Computed values

Q: What does DFT-r2SCAN give for an O atom (bonded to 1 In, 2 Ga and 1 Zn; to 1 In and 2 Ga without the defect; 2.88 Å from the defect) at an O vacancy holding one H (charge +1; as H on metal; the missing O was bonded to 1 In and 2 Ga; nearest metals In at 2.0 Å, Ga at 2.7 Å, Ga at 2.9 Å, Zn at 3.2 Å and Zn at 3.3 Å) in reduced-density amorphous InGaZnO4 (ρ = 4.75 g cm⁻³) (remark: such values missed their lab check; a learned potential made the glass; includes a lasting rearrangement of the glass)?
A: The ¹⁷O quadrupolar coupling constant C_Q is -3.73 MHz and the electric-field-gradient (EFG) asymmetry η is 0.39.